{"formula": "Ca-substituted polar orthorhombic Hf0.5Zr0.5O2 with Ca on 3.12% of cation sites and 1.56% of the O sites vacant to compensate it", "case": "Zr16Hf15CaO63 SQS (one configuration), (001) film, in-plane strain -2% biaxial, single domain, long axis labelled 1, polarization axis labelled 3 with its sense taken from the fluorite parent", "xc": "DFT-LDA", "remark": "not checked against measurements", "C11 [GPa]": 444, "C22 [GPa]": 396, "C33 [GPa]": 422, "C23 [GPa]": 155, "C13 [GPa]": 159, "C12 [GPa]": 214}
{"formula": "Mg-substituted polar orthorhombic Hf0.5Zr0.5O2 with Mg on 3.12% of cation sites and 1.56% of the O sites vacant to compensate it", "case": "Zr16Hf15MgO63 SQS (one configuration), (001) film, in-plane strain +1% biaxial, single domain, long axis labelled 1, polarization axis labelled 3 with its sense taken from the fluorite parent", "xc": "DFT (r2SCAN)", "remark": "not checked against measurements", "C11 [GPa]": 293, "C22 [GPa]": 375, "C33 [GPa]": 373, "C23 [GPa]": 116, "C13 [GPa]": 83, "C12 [GPa]": 100}
{"formula": "wurtzite-type GaN with neodymium substituted on 4.17% of the cation sites", "case": "cell and ions relaxed to zero stress, one Ga46Nd2N48 SQS cell, single ferroelectric domain", "xc": "DFT (PBEsol)", "remark": "not checked against measurements", "C11 [GPa]": 318, "C12 [GPa]": 126, "C13 [GPa]": 98, "C33 [GPa]": 347, "C44 [GPa]": 83}
{"formula": "wurtzite-type AlN with scandium substituted on 41.7% of the cation sites", "case": "cell and ions relaxed to zero stress, one Al28Sc20N48 SQS cell, single ferroelectric domain", "xc": "r2SCAN+rVV10", "C11 [GPa]": 298, "C12 [GPa]": 153, "C13 [GPa]": 139, "C33 [GPa]": 168, "C44 [GPa]": 103}
{"formula": "wurtzite-type GaN with scandium substituted on 25% of the cation sites", "case": "(0001) layer biaxially strained by +3%, one quasi-random Ga36Sc12N48 structure, one polar domain", "xc": "DFT (PBEsol)", "remark": "not checked against measurements", "C11 [GPa]": 254, "C12 [GPa]": 107, "C13 [GPa]": 103, "C33 [GPa]": 197, "C44 [GPa]": 87}
{"formula": "oxygen-deficient, yttrium-doped HfO2 in the polar Pca21 structure (compensating vacancies on 1.56% of O sites, dopants on 6.25% of cation sites and filling adjacent cation layers one by one along the c axis)", "case": "at zero stress, Hf30Y2O63 supercell without domain walls, tensor axes: 1 long axis, 3 along P (P = 0 in fluorite)", "xc": "DFT-LDA", "remark": "not checked against measurements", "C11 [GPa]": 413, "C22 [GPa]": 401, "C33 [GPa]": 388, "C23 [GPa]": 137, "C13 [GPa]": 133, "C12 [GPa]": 170}
{"formula": "wurtzite GaN co-doped with Ca (16.7% of cation sites) and Zr (16.7% of cation sites)", "case": "cell and ions relaxed to zero stress, one Ga32Ca8Zr8N48 SQS cell, single ferroelectric domain", "xc": "DFT-LDA", "remark": "not checked against measurements", "C11 [GPa]": 245, "C12 [GPa]": 130, "C13 [GPa]": 118, "C33 [GPa]": 214, "C44 [GPa]": 63}
{"formula": "polar orthorhombic (Pca21) Hf0.5Zr0.5O2 with Sc on 6.25% of the cation sites and F on 3.12% of the anion sites", "case": "stress-free, one quasi-random Hf15Zr15Sc2O62F2 cell, single domain, axis 1 the long one and 3 along the polarization as counted from fluorite", "xc": "r2SCAN+rVV10", "remark": "not checked against measurements", "C11 [GPa]": 388, "C22 [GPa]": 395, "C33 [GPa]": 388, "C23 [GPa]": 129, "C13 [GPa]": 113, "C12 [GPa]": 149}
{"formula": "polar orthorhombic (Pca21) HfO2 with Al on 12.5% of the cation sites and Nb on 12.5% of the cation sites", "case": "stress-free, one quasi-random Hf24Al4Nb4O64 cell, single domain, axis 1 the long one and 3 along the polarization as counted from fluorite", "xc": "DFT-LDA", "remark": "not checked against measurements", "C11 [GPa]": 314, "C22 [GPa]": 379, "C33 [GPa]": 379, "C23 [GPa]": 126, "C13 [GPa]": 82, "C12 [GPa]": 116}
{"formula": "wurtzite Al0.67Sc0.33N with Y on 16.7% of the cation sites", "case": "(0001) film at -3% biaxial strain, one quasi-random Al24Sc16Y8N48 cell, single domain", "xc": "DFT-LDA", "remark": "not checked against measurements", "C11 [GPa]": 260, "C12 [GPa]": 161, "C13 [GPa]": 140, "C33 [GPa]": 200, "C44 [GPa]": 71}
{"formula": "wurtzite-type ZnO with magnesium substituted on 33.3% of the cation sites", "case": "(0001) layer biaxially strained by -2%, one quasi-random Zn32Mg16O48 structure, one polar domain", "xc": "DFT (r2SCAN)", "remark": "not checked against measurements", "C11 [GPa]": 214, "C12 [GPa]": 129, "C13 [GPa]": 111, "C33 [GPa]": 242, "C44 [GPa]": 37}
{"formula": "wurtzite GaN with Mg on 16.7% of the cation sites and Si on 16.7% of the cation sites", "case": "(0001) film at -2% biaxial strain, one quasi-random Ga32Mg8Si8N48 cell, single domain", "xc": "DFT (PBEsol)", "remark": "not checked against measurements", "C11 [GPa]": 355, "C12 [GPa]": 151, "C13 [GPa]": 101, "C33 [GPa]": 380, "C44 [GPa]": 83}